| crystal | symmetry | case | functional | quadrupole coupling eQVzz/h of ⁶⁹Ga [MHz] | field-gradient asymmetry η | net spin on the atom (in its Voronoi cell) [electrons] | net s spin on the atom (in its PAW sphere) [electrons] | net p spin on the atom (in its PAW sphere) [electrons] | net d spin on the atom (in its PAW sphere) [electrons] |
|---|---|---|---|---|---|---|---|---|---|
| wurtzite GaN | P63mc | B on Ga's site next to Fe on Ga's site, charge -1, spin 2, about C1 symmetry, nucleus: Ga with 4 N at 1.91 to 1.97 Å, 3.19 Å from the atom with the most spin | DFT-HSE06 | -11.9 | 0.33 | 0.007 | 0.002 | 0.002 | 0.002 |